Formula; Space group; Case; Theory; Remark; Result
otherwise H-terminated Ge(001)-(2×1); -; reaction Ge2H6(g) → Ge2H5* + H* (dissociative adsorption) at the two atoms of one dimer (bare Ge and bare Ge), 2.56 nm² cell; rev-vdW-DF2//r2SCAN+rVV10; r2SCAN+rVV10 missed its lab check on barriers; "activation energy with respect to the adsorbed reactant 0.60 eV; transition-state energy relative to the separated reactants 0.12 eV; barrier for the reverse reaction 1.74 eV; overall reaction barrier, maximum energy rise from any state to a subsequent state 0.60 eV"
unmodified β-Si3N4(0001) surface; -; etch step CH3Cl(g) → CH3 (on 1 N) + Cl (on 1 Si) (CH3Cl breaking its C-Cl bond), 1.50 nm² cell; r2SCAN+rVV10; "not checked against measurements; the surface is metastable, as it has a lower form"; "E_ads before reaction (negative = bound) -1.16 eV; reaction energy relative to the separated reactants -2.70 eV"
low-k organosilicate glass (SiCOH) with a 1:3 CH3:Si ratio (Si30C10O55H30 supercell); -; one CH4 molecule, at one cell's bottleneck, centred 1.69 Å from the nearest atom of the undisturbed glass, closest contact H to H 1.99 Å; r2SCAN on r2SCAN+rVV10 geometries; "not checked against measurements; the glass is a bond-switching model; a lower path may be missing"; "activation energy of permeability (peak of the lowest-barrier path across the glass, gas-phase reference) 0.78 eV; energy barrier for diffusion along the easiest path through the glass (highest point minus lowest-energy site) 0.90 eV"
MFM capacitor at 0 V (ferroelectric: tetragonal P4mm PbTiO3 (001), both electrodes: Pt (001)); -; 17 cation planes thick, ending in TiO2, fcc Pt strained to fit the film, abrupt single-domain model, with Hf in place of all the outermost cations at its top interface, polarized away from the top interface; TASK on r2SCAN+rVV10 geometries; the same calculation in HSE06 missed its lab check; "n-type SBH (polarization away from the interface) 0.78 eV; n-type Schottky barrier with polarisation pointing towards the interface 0.69 eV; Φ_p (P pointing away from the interface) 1.77 eV; p-type SBH (polarization into the interface) 1.86 eV"
amorphous TiO2 with 4.1 OH per nm²; -; reaction O-H* + MoF6 → O-MoF5* + HF (with that O pulled off the surface in the product's settled form), 1.46 nm² cell; r2SCAN+rVV10; "an unconfirmed saddle; one patch of a glass that a learned potential made"; "d_TS(H–F) of the bond formed in the reaction 0.99 Å; d_TS(Mo–O) of the bond formed in the reaction 1.75 Å; O–H separation at the saddle point for the bond that breaks 1.49 Å; Mo–F separation at the saddle point for the bond that breaks 2.48 Å; lower bound on the imaginary frequency of the transition state 33 1/cm"
reaction Ti(cyclo[CCHCHCHCH])(N(CH3)2)3* → Ti(N(CH3)2)3* + cyclo[CCHCHCHCH]* on N/Ti-terminated TiN(100); -; -; harmonic transition-state theory on rev-vdW-DF2; "this method missed its lab check on barriers; no saddle, and the path may rise further"; "log10 k_f(200 °C) in s⁻¹ 3.9; log10 k_f(300 °C) in s⁻¹ 5.5; log10 k_f(400 °C) in s⁻¹ 6.5; log₁₀(k_−1/s⁻¹), reverse step, per site with θ = 1 for each reacting adsorbate, T = 300 °C 12.5"
antiferrodistortive strontium titanium oxide; -; vacancy-vacancy pair (V_{O}–V_{Ti}), charge -1, spin 1/2, on the O site with 4 Sr and 2 Ti at a mean 2.49 Å, about C1 symmetry, nucleus: Sr with 11 O at 2.51 to 2.84 Å, 2.51 Å from the atom with the most spin; HSE06 hybrid DFT; "this charge is never the stable one; some of the distortion may be the host's own"; "⁸⁷Sr quadrupolar coupling constant C_Q -34.9 MHz; asymmetry parameter of the electric-field-gradient (EFG) tensor 0.66; Voronoi spin population of the atom -0.004 electrons; net s-electron spin within the atom's projector augmented-wave sphere -0.002 electrons; d-orbital spin population in the atom's PAW sphere -0.003 electrons"
LuRhSn; P-62m, hexagonal; r2SCAN structure; HSE06 + Boltzmann transport with a constant mean free path; the same calculation in r2SCAN missed its lab check; "low-field ordinary Hall constant at 295 K for a field applied along the a direction (positive if hole-like) 1.48 ×10⁻¹⁰ m³/C; low-field ordinary R_H (295 K, H ∥ c) 9.42 ×10⁻¹⁰ m³/C; orientation-averaged normal Hall coefficient at 295 K (low field, negative for n-type conduction) 4.13 ×10⁻¹⁰ m³/C"